inverse Heusler Mn$_2$RuSn, -1% biaxial strain in the (111) plane / SevenNet-l3i5 (machine-learned potential) / lowest q = 0 optical phonon frequency ν$_{opt}$ (minus sign if imaginary) 135.6 cm⁻¹